First-principles data

crystal, system, functional, remark, result
a-InGaZnO₄, "In atom (bonded to 6 O; 3.56 Å from the defect) at an O vacancy holding one H (charge +1; as H on metal; the missing O was bonded to 1 In, 1 Ga and 2 Zn; nearest metals Ga at 2.0 Å, Zn at 2.2 Å, Zn at 2.4 Å, In at 3.0 Å and Ga at 3.1 Å)", r²SCAN, "such values missed their lab check, which had only other elements; a learned potential made the glass", C_Q(¹¹⁵In) -104 MHz; EFG asymmetry parameter η 0.58
methylated a-SiO₂ (SiOCH model) with 2.8 Si-CH₃ and 1.4 OH per nm², "reaction O-H* + Ru(acac)3 → O-Ru(acac)2* + Hacac (Ru(acac)3 = tris(acetylacetonato)ruthenium) at a full inhibitor layer of acetic acid (bound by AcOH + OH* → C2H3O2* + H2O; 0.7 per nm²), in-plane cell area 1.45 nm²", r2SCAN+rVV10, not checked against measurements; crowded by its periodic images; one patch of a glass that a learned potential made; the slab may have a lower form, Ea from the adsorbed state 2.35 eV
H₂O(ads) on bare monoclinic-phase HfO₂(1̄11), "intact molecule, surface coverage 0.76 nm^-2", RPBE-D3//r2SCAN+rVV10, "at best metastable, as a reacted form is lower in r2SCAN+rVV10", adsorption energy (negative if bound) -1.08 eV
"reaction of RuO₄ gas with 2 N₂H₄ gas to form solid ruthenium, 2 N₂(g) and 4 H₂O(g)", -, rev-vdW-DF2, "this method missed its lab check, putting depositions too far uphill", "ZPE-uncorrected reaction energy (electronic energies only) -6.83 eV; free energy of reaction, ΔGr, at 200 °C and a partial pressure of 1 bar for each gas -9.20 eV; free energy of reaction, ΔGr, at 300 °C and a partial pressure of 1 bar for each gas -9.65 eV; free energy of reaction, ΔGr, at 400 °C and a partial pressure of 1 bar for each gas -10.10 eV"
"H-covered Si₀.₇₅Ge₀.₂₅(001)-2×1, coherently strained to Si (−1.0% in-plane strain)", "reaction GeH4(g) + H* → GeH3* + H2(g) (exchange with a surface group; the molecule's Ge atom gives one of its own H atoms to the leaving group, and takes the surface's) at a surface Si atom, in-plane supercell area 2.36 nm²", ωB97M-V//r2SCAN+rVV10, not checked against measurements; one random arrangement of the alloy, reactant adsorption energy (negative if bound) -0.27 eV
vacancy on the bcc Mo(321) surface, ideal bulk termination, PBEsol, the same calculation in r2SCAN missed its lab check on pure metals' adatoms; a lower path may exist, migration barrier across [1̄11] 2.63 eV; overall activation energy of diffusion transverse to [1̄11] (formation and migration combined) 3.19 eV